DFT results

isolated neutral S–As diatomic system, different orbitals for different spins, lowest state found by scalar-relativistic r2SCAN → net number of unpaired electrons at 1.1 Å 1, net number of unpaired electrons at 1.2 Å 1, net number of unpaired electrons at 1.3 Å 1, net number of unpaired electrons at 1.4 Å 1, net number of unpaired electrons at 1.5 Å 1, net number of unpaired electrons at 1.6 Å 1
process ClCO(g) + e⁻ → CCl(g) + O⁺(g) + 2e⁻ by ωB97M-V//ωB97X-D3(BJ) (remark: not checked against measurements; unsure, as CCSD(T) disagrees) → thermochemical onset at 0 K 21.02 eV
amorphous phase of In-Ga-Zn-O with 5:1:6 cation stoichiometry, In atom (bonded to 5 O at 2.04 to 2.30 Å), quenched structure 4, no defects by r²SCAN (remark: such values missed their lab check, which had only other elements; a learned potential made the glass; the sign means little, as η is near 1) → ¹¹⁵In nuclear quadrupole coupling constant (C_Q) -160 MHz, EFG asymmetry parameter η 0.93
HF-induced splitting of the Si–N bond in a water-solvated silicon nitride cluster (Si(NH2)3-NHSi(NH2)3), with 3 extra explicit water molecules and 1 M etchant, via an associative route by r2SCAN-D4/SMD//B3LYP-D4 (remark: this method missed its lab check; probably overstates the barrier, as another protonated group would leave first; ωB97M-V's Si-N barriers are far below those from measured etch rates) → ΔG‡(25 °C, largest rise from reactants or any earlier minimum) 46.3 kJ mol⁻¹, log10 of the Eyring rate constant per bond (s⁻¹) at 25 °C and 1 M etchant 4.7